| Formula | Space group | Case | Theory | Remark | Result |
|---|---|---|---|---|---|
| Ti3Pd3GeSi2 | Imm2 | - | DFT-LDA | doubtful | electron band mass 1.17 m0 |
| delafossite AgScO2 | - | - | PBEsol+U | - | elastic constant C13 90.61 GPa; elastic constant C33 356.6 GPa; elastic constant C44 12.97 GPa; VRH Poisson's ratio 0.366 |
| Ba5Mg | C2/m | - | r²SCAN | - | ΔE_f 0.0 eV per atom |
| Ta5Cr4 | I4/mmm | -2% biaxial strain in the (110) plane | r²SCAN | - | lattice constant a 9.386 Å; lattice constant c 3.032 Å; ρ 13.85 g/cm^3; mean NN distance 2.570 Å; shortest bond length from Cr to its first coordination sphere 2.519 Å; longest center-to-vertex distance in the Cr coordination polyhedron 3.223 Å |
| Y2FeNiGe4 | Amm2 | - | r²SCAN | - | volume per atom 18 Å³/atom |
| Ga2AlP2As | I4/mmm | - | r²SCAN | - | bulk modulus 95 GPa |
| Ni3Ag2In | C2 | at 20 GPa | GGA-PBEsol | - | theoretical VBM–CBM gap 0.0 eV |
| ordered Hg0.5Zn0.5Se | P-4m2 | Pm order with 67% unlike pairs | SCAN0 | - | theoretical VBM–CBM gap 1.7 eV |
| TiNi2Au | P4/mmm | - | GGA-PBEsol | without LO-TO splitting | highest Γ-point phonon frequency 235 cm⁻¹ |
| Fe4Pt3Mn | Pmmm | - | PET-OMat-S (machine-learned potential) | - | volume per atom 13 Å³/atom |
| Mg3Co4Ga | P4/mmm | - | GGA-PBEsol | - | ΔE_f 0.1 eV per atom |
| Pt3Pd7 | Amm2 | - | r²SCAN | - | density of states within about 0.2 eV of the Fermi energy 1.839 states/eV per atom |
| SnPtS4 | C2/m | on the lattice of SnPtSe4 | MS2 | - | theoretical VBM–CBM gap 1.5 eV |
| HfV4Mo | Cmmm | on the lattice of TiV4Mo | HISS | - | theoretical VBM–CBM gap 0.0 eV |
| Re3Pt12Cu | P4/mmm | +4.5% shear strain between [001] and [100] | PET-OMat-S (machine-learned potential) | - | E_strained − E_unstrained 10.32 meV per atom; shear stress σ_s 4.816 GPa |
| In4Al3P5Bi2 | R3m | - | GGA-PBEsol | - | volume per atom 21 Å³/atom |